- FrCs3Br4 (Cmmm), -0.75% biaxial strain in the (010) plane: DD-RSH-CAM calculated smallest direct gap 7.452 eV
- Al4 In1 P1 Sb4 (R3m, no. 160): DFT (r2SCAN) (remark: doubtful: the gap is so narrow that the bands may be crossed or inverted) calculated smallest direct gap 0.119 eV
- Pb5 S3 Se2 (R-3m, no. 166): WC calculated smallest direct gap 0.306 eV
- Cs1 H1 Sn1 (P2_1/m, no. 11): hybrid DFT (HSE06) calculated smallest direct gap 1.138 eV
- Al2 As1 Ga3 Sb4 (R3m, no. 160), under uniaxial strain of -2.4% in the [0001] direction: hybrid DFT (HSE06) calculated smallest direct gap 0.221 eV, strain energy 5.426 meV atom⁻¹, axial stress under uniaxial loading (tensile positive) -2.584 GPa
- Cl3 Sc1 (Pm-3m, no. 221): hybrid DFT (HSE06) calculated smallest direct gap 4.629 eV
- SnSiO4 (P2/c): hybrid DFT (HSE06) calculated smallest direct gap 4.618 eV
- LiNbO3-type MgTiO3 (R3c), +2% uniaxial strain along [11-20]: hybrid DFT (HSE06) calculated smallest direct gap 5.275 eV; vs observed: unstrained MgTiO3 (R-3): band gap 3.7 eV (298 K)